Calculated properties

F5LiRbTl (space group C2/c, No. 15) / DFT (r2SCAN) / r²SCAN bandgap excluding SOC 3.95 eV
Ti6Co16Si7 (space group Fm-3m) / DFT (r2SCAN) / number of electrons in occupied 3d states per Ti atom 2.9 / barycentre of the filled part of the Ti 3d band referenced to the Fermi energy -1.85 eV / number of electrons in occupied 3d states per Co atom 7.9 / barycentre of the filled part of the Co 3d band referenced to the Fermi energy -2.19 eV / number of electrons in occupied 3p states per Si atom 3.2 / barycentre of the filled part of the Si 3p band referenced to the Fermi energy -4.38 eV